Computed values

Formula, Space group, System, Functional, Result
NbLuO4 (11-1) surface, P2/c, "top layer O, then 2 O, from the bulk band edges", HSE06, EA 3.3 eV
CaBaAs2 (10-10) surface, P-6m2, "top layer Ca, then 2 As, from the bulk band edges", r2SCAN+rVV10, IP 2.5 eV
Dy5S7, C2/m, "(101) surface, ending in S over S, S and Dy", r²SCAN, direction-averaged surface stress (tensile positive) 1.1 N/m
PdBa2O3 (110) surface, Immm, "top layer O, then Ba2PdO2", r²SCAN, work function Φ 4.4 eV